InGaZnO4 with an amorphous structure, O atom (bonded to 1 In and 3 Zn; 3.35 Å from the defect) at interstitial H (charge +1; as a hydroxyl; nearest metals Zn at 2.3 Å, Zn at 2.6 Å, Zn at 2.6 Å, Zn at 2.7 Å and Ga at 2.8 Å)
functional: r2SCAN
remark: such values missed their lab check; a learned potential made the glass
¹⁷O quadrupole coupling C_Q (eQV_zz/h): 3.48 MHz
asymmetry ηQ of the quadrupole coupling tensor: 0.85